Simulation summary

Compound	Case	Theory	Remark	ΔG of the product complex vs. separated reactants (25 °C) [kJ/mol]
splitting of the Si(OH)F-Si bond by OH⁻ at a (100)-type edge atom of a water-solvated ten-atom silicon cage with dangling bonds saturated by hydrogen	3 further explicit waters, etchant at 1 mol/L, associative path	ωB97M-V/C-PCM//B3LYP-D4	this method missed its lab check	-118.4
the aqueous cleavage of the Al-Sb bond of Al(OH)2(H2O)-SbH2 (a cluster model of AlSb) by HBr	3 further explicit waters, etchant at 1 mol/L, its parts already together, a path on which the metal first binds the new group	ωB97M-V/C-PCM//B3LYP-D4	this method missed its lab check; includes the metal's uptake of water; the metal may hold too few waters	-72.1
the aqueous cleavage of the In-As bond of InCl2(H2O)-AsH2 (a cluster model of InAs) by HBr	3 further explicit waters, etchant at 1 mol/L, its parts already together, a path on which the metal first binds the new group	LC-ωPBE-D3(BJ)/SMD//B3LYP-D4	this method missed its lab check; includes the metal's uptake of water; the metal may hold too few waters	-14.6
wet-etch step in which aqueous HF$_2$⁻ breaks the Ti-O bond of the TiO$_2$ cluster model Ti(OH)$_2$F-OTi(OH)$_3$	3 further explicit waters, etchant at 1 mol/L, a path on which the metal first binds the new group	PBE0-D3(BJ)/SMD//B3LYP-D4	this method missed its lab check; includes the metal's uptake of water; the metal may hold too few waters; forms with a further bridge, which can be much lower, were left out	-40.5
bond-breaking attack of water aided by F⁻ on the Si–Si bond of the Si model cluster Si(OH)$_3$-SiH$_3$ in aqueous solution	3 further explicit waters, etchant at 1 mol/L, associative path	ωB97M-V/SMD//B3LYP-D4	this method missed its lab check	-105.9
aqueous cleavage of the Ge-Ge bond of Ge(OH)2-Ge on an edge of a ten-atom cage cut from germanium and capped with H, as on a (100) face (a cluster model of germanium) by HF	3 further explicit waters, etchant at 1 mol/L, associative path	ωB97M-V/SMD//B3LYP-D4	this method missed its lab check	6.3
H$_3$O⁺-mediated Si–N hydrolysis in the SiN_x cluster model Si(NH$_2$)$_2$F-NHSiH$_3$ in aqueous acid	6 further explicit waters, etchant at 1 mol/L, associative path	LC-ωPBE-D3(BJ)/SMD//B3LYP-D4	this method missed its lab check	-100.5
attack by H$_2$O$_2$, with retention of its O–O bond, that ruptures the Si–O bond of a Si(OH)$_3$-OSi(OH)$_3$ cluster representing SiO$_2$ in aqueous medium	3 further explicit waters, etchant at 1 mol/L, associative path	ωB97M-V/C-PCM//B3LYP-D4	this method missed its lab check	44.5
Si-Si bond cleavage in Si(OH)$_2$F-SiH$_3$ (a cluster model of silicon) by OH⁻ in aqueous solution	3 further explicit waters, etchant at 1 mol/L, associative path	r2SCAN-D4/SMD//B3LYP-D4	this method missed its lab check	-131.8
aqueous-phase rupture of the Si–O linkage in SiF$_3$-OSiH$_3$, a cluster mimicking SiO$_2$, by a pair of HF molecules	3 further explicit waters, etchant at 1 mol/L, its parts already together, associative path	LC-ωPBE-D3(BJ)/SMD//B3LYP-D4	this method missed its lab check	5.1
scission of the Si-N bond of Si(OH)$_3$-N(SiH$_3$)$_2$ (a Si3N4 model cluster) by H$_2$F$_3$⁻ in aqueous solution	3 further explicit waters, etchant at 1 mol/L, associative path	PBE0-D3(BJ)/SMD//B3LYP-D4	this method missed its lab check	-21.4
wet-etch step in which aqueous F⁻ with NH$_4$⁺ cleaves the Si-Si bond of Si(OH)$_3$-SiH$_3$ (cluster model of Si)	3 further explicit waters, etchant at 1 mol/L, its parts already together, associative path	r2SCAN-D4/SMD//B3LYP-D4	this method missed its lab check	-90.9
wet-etch step in which aqueous HF$_2$⁻ breaks the Ge-Si bond of the SiGe cluster model Ge(SiH$_3$)(OH)$_2$-SiH$_3$	3 further explicit waters, etchant at 1 mol/L, associative path	ωB97M-V/SMD//B3LYP-D4	this method missed its lab check	-30.6
Si–N bond rupture upon HF attack on the silicon nitride model compound Si(OH)$_2$F-NHSiH$_3$ in aqueous media	3 further explicit waters, etchant at 1 mol/L, associative path	PBE0-D3(BJ)/SMD//B3LYP-D4	this method missed its lab check	-32.9
Ge-Si bond oxidation by H$_2$O$_2$ + NH$_3$ in water (SiGe, cluster model Ge(SiH$_3$)(OH)$_2$-SiH$_3$)	3 further explicit waters, etchant at 1 mol/L, its parts already together, multistep oxidation	ωB97M-V/C-PCM//B3LYP-D4	this method missed its lab check	-424.8
Ga(OH)$_2$(H$_2$O)-NHGa(OH)$_2$(H$_2$O) + HF$_2$⁻ + NH$_4$⁺ reaction (aqueous, Ga-N cleavage, GaN cluster model)	3 further explicit waters, etchant at 1 mol/L, its parts already together, a path on which the metal first binds the new group	ωB97M-V/SMD//B3LYP-D4	this method missed its lab check; includes the metal's uptake of water; the metal may hold too few waters; forms with a further bridge, which can be much lower, were left out	-35.8
Si–N bond rupture upon HCl attack on the silicon nitride model compound SiF$_3$-NHSiH$_3$ in aqueous media	3 further explicit waters, etchant at 1 mol/L, its parts already together, associative path	r2SCAN-D4/SMD//B3LYP-D4	this method missed its lab check	-20.1
the aqueous cleavage of the Si-O bond of Si(OSiH3)(OH)F-OSiH3 (a cluster model of SiO2) by HF with H3O⁺	3 further explicit waters, etchant at 1 mol/L, its parts already together, associative path	PBE0-D3(BJ)/SMD//B3LYP-D4	this method missed its lab check	24.6
Si-Si bond cleavage in SiH(OH)$_2$-SiH$_3$ (a cluster model of silicon) by HF$_2$⁻ in aqueous solution	3 further explicit waters, etchant at 1 mol/L, associative path	LC-ωPBE-D3(BJ)/SMD//B3LYP-D4	this method missed its lab check	-96.6
scission by HF(aq) with CH3COOH(aq) of the Si–N bond in the Si(NH$_2$)$_3$-NHSiH$_3$ cluster model of SiN_x	3 further explicit waters, etchant at 1 mol/L, its parts already together, associative path	PBE0-D3(BJ)/SMD//B3LYP-D4	this method missed its lab check	-97.6
attack by H$_2$O$_2$, with retention of its O–O bond, that ruptures the Sn–O bond of a Sn(OH)$_3$-OSn(OH)$_3$ cluster representing SnO$_2$ in aqueous medium	3 further explicit waters, etchant at 1 mol/L, a path on which the metal first binds the new group	ωB97M-V/C-PCM//B3LYP-D4	this method missed its lab check; includes the metal's uptake of water; the metal may hold too few waters; forms with a further bridge, which can be much lower, were left out	-29.4
H$_3$PO$_4$-promoted hydrolytic cleavage of the Si–N bond of Si(OSiH$_3$)$_3$-NHSiH$_3$ (a cluster representing silicon oxynitride) in water	3 further explicit waters, etchant at 1 mol/L, associative path	LC-ωPBE-D3(BJ)/SMD//B3LYP-D4	this method missed its lab check	-21.7
H$_3$PO$_4$-mediated splitting of the Ti–O bond in the Ti(OH)$_3$-OSi(OH)$_3$ cluster model of titanium silicate in aqueous media	3 further explicit waters, etchant at 1 mol/L, a path on which the metal first binds the new group	ωB97M-V/C-PCM//B3LYP-D4	this method missed its lab check; includes the metal's uptake of water; the metal may hold too few waters; forms with a further bridge, which can be much lower, were left out	3.3
aqueous-phase Si–N bond cleavage by H2O, aided by ethylenediamine, in the SiN_x model cluster Si(NHSiH$_3$)$_2$(OH)-NHSiH$_3$	3 further explicit waters, etchant at 1 mol/L, associative path	ωB97M-V/SMD//B3LYP-D4	this method missed its lab check	-6.6
aqueous cleavage of the Ge-O bond of Ge(OH)2F-OSiH3 (a cluster model of SiGe's oxide) by H2O2 (keeping its O-O bond)	3 further explicit waters, etchant at 1 mol/L, associative path	ωB97M-V/SMD//B3LYP-D4	this method missed its lab check	34.6
aqueous cleavage of the Si-O bond of SiF2-O in the ring SiF2O(SiH2O)3 (a cluster model of SiO2) by water	3 further explicit waters, in pure water, associative path	ωB97M-V/C-PCM//B3LYP-D4	this method missed its lab check	28.9
scission of the Si-N bond of SiF$_3$-NHSiH$_3$ (a Si3N4 model cluster) by HF$_2$⁻ in aqueous solution	3 further explicit waters, etchant at 1 mol/L, associative path	r2SCAN-D4/SMD//B3LYP-D4	this method missed its lab check	-86.8
the aqueous oxidation of the Ge-Si bond of Ge(OH)2F-SiH3 (a cluster model of SiGe) by H2O2	3 further explicit waters, etchant at 1 mol/L, multistep oxidation	ωB97M-V/C-PCM//B3LYP-D4	this method missed its lab check	-422.9
Zr–O bond cleavage in the zirconium silicate cluster model Zr(OH)$_3$–OSi(OH)$_3$ by HF with H$_3$O⁺ in aqueous solution	3 further explicit waters, etchant at 1 mol/L, its parts already together, a path on which the metal first binds the new group	ωB97M-V/C-PCM//B3LYP-D4	this method missed its lab check; includes the metal's uptake of water; the metal may hold too few waters; forms with a further bridge, which can be much lower, were left out	-111.5
Si–H bond-breaking reaction of the model silicon cluster Si(SiH$_3$)(OH)$_2$-H with OH⁻ in water	3 further explicit waters, etchant at 1 mol/L, associative path	r2SCAN-D4/SMD//B3LYP-D4	this method missed its lab check	-108.8
aqueous cleavage of the Si-O bond of Si(OH)2-O in the ring Si(OH)2O(Si(OH)2O)2 (a cluster model of strained SiO2) by acid hydrolysis with H3O⁺	3 further explicit waters, etchant at 1 mol/L, associative path	r2SCAN-D4/SMD//B3LYP-D4	this method missed its lab check; probably too high, as the hydronium must stay beside the bond	29.6
Si-O bond-breaking step in the hydrolysis of Al silicate by liquid water (cluster model Si(OH)$_3$-OAl(OH)$_2$(H$_2$O))	3 further explicit waters, in pure water, associative path	ωB97M-V/C-PCM//B3LYP-D4	this method missed its lab check; includes the metal's uptake of water; the metal may hold too few waters; forms with a further bridge, which can be much lower, were left out	6.8